First-principles data

a free-standing (100) film of 8 cation layers cut from tetragonal (P42/nmc) Hf0.5Zr0.5O2, indexed on a 3.6 × 3.6 × 5.2 Å cell, Hf and Zr in alternate planes, with 1 H2O taken up on each face per 37 Å² cell
functional: r²SCAN+rVV10
remark: not checked against measurements; it may have no barrier to the lower form; sensitive to the arrangement of H; only metastable; the k-mesh can miss a band edge
depth of the bulk conduction band minimum below the mean vacuum level of the two faces: 1.98 eV

substrate-free ZrO2 film with a thickness of 8 cation layers, cut parallel to the (011) plane of the polar Pca21 crystal, unpassivated film, in-plane lattice biaxially strained by -3%, c is the polar axis
functional: one-shot HSE06 on r²SCAN+rVV10 orbitals and geometries
remark: not checked against measurements; it may have no barrier to the lower form; only metastable; the k-mesh can miss a band edge
electron affinity from the bulk CBM at the positive polar surface: 1.56 eV
EA (bulk band edge, negative polar face): 2.84 eV